Computed values

## indium gallium zinc oxide (InGaZnO4) (P2/m), antisite Ga on the Zn sublattice adjacent to antisite Zn on the Ga sublattice, Ga and Zn ordered in rows, charge +1, spin 1/2, about C1 symmetry, nucleus: In with 6 O at 2.15 to 2.21 Å, 4.68 Å from the atom with the most spin
HSE results
remark: the isotropic part lacks core polarization
isotropic ¹¹⁵In hyperfine coupling a: -13.1 MHz
axial ¹¹⁵In hyperfine coupling b (A∥ = a + 2b): 0.41 MHz

## hydroxylated (101) surface of α-cristobalite SiO2, 4.9 OH nm⁻², all single silanols, reaction O-SiMe3* + AlMe2(OiPr) → O-AlMe(OiPr)* + SiMe4 (inhibitor's displacement; following O-H* + SiMe3(NMe2) → O-SiMe3* + HNMe2; the grafted Si is bonded to one O of the surface), 1.63 nm² cell
RPBE//r2SCAN+rVV10 results
remark: not checked against measurements; a higher saddle may lie on the way
activation barrier (from the adsorbed state): 2.20 eV
transition-state energy (relative to the separated reactants): 2.14 eV
reverse barrier (from the adsorbed products): 2.70 eV